First-principles data

## hexagonal Sn1 Ti2 (space group P63/mmc, hexagonal)
r2SCAN meta-GGA results
remark: doubtful: the average over energy may be far from the value at the Fermi level itself, and can even change the other way
density of states within about 0.4 eV of the Fermi level: 0.744 states/eV per atom

## hexagonal NiTe, (11-20)-oriented surface, d_slab = 7.9 Å
DFT (PBE) results
density of states within about 0.4 eV of the Fermi level: 0.687 states/eV per atom

## trigonal Al2 C2 Mo3 Ti1 (space group P3m1, trigonal), nitrogen replacing carbon (next to 3 Mo and 3 Ti), 1 out of 8
DFT (PBE) results
density of states within about 0.4 eV of the Fermi level: 0.455 states/eV per atom

## cubic B1 F4 In1 Te1 (space group F-43m, cubic), antimony replacing tellurium, 1 out of 4
rev-vdW-DF2 results
remark: doubtful: the average over energy may be far from the value at the Fermi level itself, and can even change the other way
density of states within about 0.4 eV of the Fermi level: 0.276 states/eV per atom

## cubic Al1 Ga1 Pt1 (space group F-43m, cubic)
DFT-LDA results
remark: doubtful
density of states within about 0.4 eV of the Fermi level: 0.335 states/eV per atom

## Ge7C (space group P-3m1)
DFT (PBEsol) results
density of states within about 0.4 eV of the Fermi level: 0.131 states/eV per atom

## rhombohedral Hg1 In1 (space group R-3m, rhombohedral)
WC results
density of states within about 0.4 eV of the Fermi level: 0.364 states/eV per atom

## Pd (space group Fm-3m), neutral B interstitial, 27-atom cell
DFT (PBE) results
remark: doubtful
density of states within about 0.4 eV of the Fermi level: 1.411 states/eV per atom

## rhombohedral Al1 As1 Ga1 N1 (space group R3m, rhombohedral), mercury replacing aluminum, 1 out of 7
WC results
density of states within about 0.4 eV of the Fermi level: 0.130 states/eV per atom

## orthorhombic Ge5 Sn7 (space group Pmm2, orthorhombic)
rev-vdW-DF2 results
remark: doubtful
density of states within about 0.4 eV of the Fermi level: 0.111 states/eV per atom

## orthorhombic Mo1 N4 Nb3 (space group Pmm2, orthorhombic), antimony replacing niobium (site 3 of 3), 8.33% Sb-doped
r2SCAN meta-GGA results
density of states within about 0.4 eV of the Fermi level: 0.270 states/eV per atom

## trigonal Ti1 Y1 Zr2 (space group P3m1, trigonal), lutetium replacing zirconium (site 2 of 6), 16.7% Lu-doped
r2SCAN meta-GGA results
density of states within about 0.4 eV of the Fermi level: 1.181 states/eV per atom

## Ge2Sn (space group P-3m1)
DFT (PBE) results
density of states within about 0.4 eV of the Fermi level: 0.165 states/eV per atom

## FeB-type TiSi, neutral titanium vacancy, supercell size: 32 atoms
DFT (PBE) results
density of states within about 0.4 eV of the Fermi level: 0.504 states/eV per atom

## orthorhombic Ba2 Cu2 La1 O7 Tl1 (space group Pmm2, orthorhombic), neutral oxygen vacancy (site 1 of 4), supercell size: 26 atoms
DFT (PBEsol) results
density of states within about 0.4 eV of the Fermi level: 0.130 states/eV per atom

## Mo3CrN4 (space group P-6m2), neutral Mo vacancy (site 1 of 2), 32-atom cell
r2SCAN meta-GGA results
density of states within about 0.4 eV of the Fermi level: 0.500 states/eV per atom

## trigonal S3 Se1 Ta1 W1 (space group P3m1, trigonal), neutral sulfur-on-selenium antisite, supercell size: 24 atoms
r2SCAN+rVV10 results
density of states within about 0.4 eV of the Fermi level: 0.334 states/eV per atom

## cubic Co1 Fe7 (space group Im-3m, cubic), neutral iron-on-cobalt antisite, supercell size: 32 atoms
optB86b-vdW results
density of states within about 0.4 eV of the Fermi level: 0.861 states/eV per atom
spin polarisation near the Fermi level: 16.53 %
net spin moment of the cell: 72.68 μB
largest spin moment on one atom: 2.397 μB

## Ba2Ag2PBi (space group P-6m2), Cs substituting for Ba, 12.5% Cs
DFT (PBEsol) results
density of states within about 0.4 eV of the Fermi level: 0.108 states/eV per atom

## orthorhombic Mo1 Nb2 Si6 (space group C222, orthorhombic), tantalum replacing niobium, 25% Ta-doped
rSCAN results
density of states within about 0.4 eV of the Fermi level: 0.283 states/eV per atom

## trigonal Nb1 S2 Te2 W1 (space group P3m1, trigonal)
DFT-LDA results
remark: doubtful: the average over energy may be far from the value at the Fermi level itself, and can even change the other way
density of states within about 0.4 eV of the Fermi level: 0.454 states/eV per atom

## trigonal Al4 N3 P1 (space group P3m1, trigonal), neutral lithium at an interstitial site, supercell size: 32 atoms
DFT (PBE) results
density of states within about 0.4 eV of the Fermi level: 0.114 states/eV per atom

## hexagonal C1 Re2 (space group P63/mmc, hexagonal), iron replacing rhenium, 1 out of 16
r2SCAN meta-GGA results
density of states within about 0.4 eV of the Fermi level: 0.287 states/eV per atom

## monoclinic Ni3 Pd2 Pt3 Si4 (space group Pm, monoclinic)
r2SCAN meta-GGA results
density of states within about 0.4 eV of the Fermi level: 0.204 states/eV per atom

## orthorhombic Mo1 Si8 W3 (space group Pmmm, orthorhombic), nickel replacing silicon (next to 1 Mo, 5 Si and 4 W), 1 out of 16
DFT (PBE) results
density of states within about 0.4 eV of the Fermi level: 0.360 states/eV per atom

## Hf2Zr2CN3 (space group R3m), S substituting for N (next to 3 Hf and 3 Zr), 1 in 12
DFT (PBE) results
density of states within about 0.4 eV of the Fermi level: 0.286 states/eV per atom

## trigonal Mo1 Nb1 Se8 W2 (space group P3m1, trigonal)
PBE+D3(BJ) results
density of states within about 0.4 eV of the Fermi level: 0.221 states/eV per atom

## PtTe (space group R-3m), Sb substituting for Te, 12.5% Sb
DFT (PBE) results
density of states within about 0.4 eV of the Fermi level: 0.461 states/eV per atom

## orthorhombic Al1 Ga3 Ti4 (space group Pmmm, orthorhombic), tin replacing gallium (site 1 of 3), 1 out of 12
DFT (PBEsol) results
density of states within about 0.4 eV of the Fermi level: 0.749 states/eV per atom

## monoclinic Hf1 N6 Ti5 (space group C2/m, monoclinic)
r2SCAN meta-GGA results
density of states within about 0.4 eV of the Fermi level: 0.395 states/eV per atom

## rhombohedral Rh1 Ru1 (space group R-3m, rhombohedral)
DFT (PBE) results
density of states within about 0.4 eV of the Fermi level: 1.079 states/eV per atom

## PtGe2 (space group Pnnm), neutral Pt-on-Ge antisite, 24-atom cell
LAK results
density of states within about 0.4 eV of the Fermi level: 0.381 states/eV per atom